anatase TiO2 [I41/amd], vacancy of Ti, charge -1, spin 1/2, about Cs symmetry, nucleus: O with 2 Ti at 1.79 to 1.82 Å, 2.62 Å from the atom with the most spin, mean of 2 alike by PBEsol on HSE06 geometries (remark: this charge is never the stable one; the state is in doubt) -> ¹⁷O isotropic hyperfine coupling constant -6.06 MHz, b(¹⁷O) in A∥ = a + 2b -2.07 MHz, ¹⁷O CQ -1.07 MHz, spin density integrated over the atom's Voronoi cell 0.012 electrons
the reaction Ni(cyclo[C(CHCH3)CHCHCHCH])(EtCp)* → Ni(EtCp)* + cyclo[C(CHCH3)CHCHCHCH]* on Al/Ni-terminated NiAl(110) by optB88-vdW//rev-vdW-DF2 (remark: the same calculation in rev-vdW-DF2 missed its lab check; no saddle, as the path falls straight to the products) -> maximum energy along the proposed reaction path, relative to the adsorbed reactant 0.14 eV
a-HfO₂ (6.7 OH/nm²), C atom (bonded to 3 H and C; the higher in binding energy of 2 such) of intact adsorbed iPrOH, adsorption density 0.84 nm⁻² by HSE06 ΔSCF on r²SCAN+rVV10 geometries (remark: not checked against measurements; one small patch, and a learned potential made the glass) -> core-level C 1s binding-energy shift (relative to C bonded to 3 H and C in gaseous iPrOH) -0.82 eV
pristine (0001) facet of α-phase Al₂O₃, C atom (bonded to 3 H and C) of intact adsorbed EtSH, adsorption density 0.73 nm⁻² by HSE06 ΔSCF on r²SCAN+rVV10 geometries (remark: not checked against measurements) -> C 1s BE shift referenced to C with 3 H and one C as bonded neighbours in ethanethiol vapour -0.34 eV